At the hybrid DFT (HSE06) level, Al on Si's site next to Si on C's site in 4H-SiC [P63mc] (in its lowest form at each charge) (remark: not checked against measurements) shows a minimum principal component of the elastic dipole tensor for q = 0 (positive = expansive) of 14.0 eV, an intermediate principal elastic dipole component, charge 0 (sign convention: positive = expansive) of 30.0 eV and a highest principal component of the elastic dipole tensor, P_max (charge state 0, positive for expansion of the host) of 30.0 eV.

At the DFT-PBEsol level, a V_O-N_O pair in cubic yttrium sesquioxide [Ia-3] (in the lowest form on its migration path) (remark: a rival form or path lies close; not checked against measurements) shows a lowest principal value of the elastic dipole tensor for q = -1, EF = E_VBM (positive = expansive) of 2.8 eV, a middle eigenvalue of the elastic dipole tensor, charge state -1, EF at the valence band maximum (positive for lattice expansion) of 4.2 eV and a largest principal value of the elastic dipole tensor in charge state -1 with the Fermi level at the VBM (positive for lattice expansion) of 6.8 eV.

At the DFT (r2SCAN) level, an O_i-Nb_Zr pair in baddeleyite (zirconium(IV) oxide) (in its lowest form at each charge) (remark: the supercell may bias an open shell's anisotropy; not checked against measurements) shows a lowest principal value of the elastic dipole tensor for q = -2, EF = E_VBM (positive = expansive) of -3.0 eV, a middle eigenvalue of the elastic dipole tensor, charge state -2, EF at the valence band maximum (positive for lattice expansion) of 0.1 eV and a largest principal value of the elastic dipole tensor in charge state -2 with the Fermi level at the VBM (positive for lattice expansion) of 6.7 eV.

According to HSEsol, a Zn_Al-Zn_Al pair in sapphire (aluminum(III) oxide) (in its lowest form at each charge) (remark: the supercell may bias an open shell's anisotropy; not checked against measurements) has a minimum principal component of the elastic dipole tensor for q = 0 (positive = expansive) of 10.3 eV, an intermediate principal elastic dipole component, charge 0 (sign convention: positive = expansive) of 15.8 eV and a highest principal component of the elastic dipole tensor, P_max (charge state 0, positive for expansion of the host) of 18.0 eV.

According to hybrid DFT (HSE06), a Ti_Hf-Sr_Hf pair in polar orthorhombic hafnium(IV) oxide [Pca21] (in its lowest form at each charge) (remark: the pair may not be bound; the supercell may bias an open shell's anisotropy; not checked against measurements) has a lowest principal value of the elastic dipole tensor for q = -3, EF = E_VBM (positive = expansive) of 14.5 eV, a middle eigenvalue of the elastic dipole tensor, charge state -3, EF at the valence band maximum (positive for lattice expansion) of 20.6 eV and a largest principal value of the elastic dipole tensor in charge state -3 with the Fermi level at the VBM (positive for lattice expansion) of 29.6 eV.